{"formula": "bare rutile TiO2(110)", "case": "surface Ti atom (bonded to 4 O, and to 2 F of the adsorbate; 1.2 Å below the adsorbate-free surface's top heavy atom; Ti-O 1.82 to 2.00 Å, Ti-adsorbate F 1.87 to 2.13 Å) beside reacted MoF6 (split into F4MoO (with O from the slab, on O and Ti) and 2 × F (on Ti)), coverage 0.87 per nm²", "xc": "r²SCAN on r²SCAN+rVV10 geometries", "remark": "other products may be lower; less sure, as electrons probably drifted into a level that the hole pulls down", "Ti Bader charge (core-hole state, incl. hole charge) [e]": 2.15}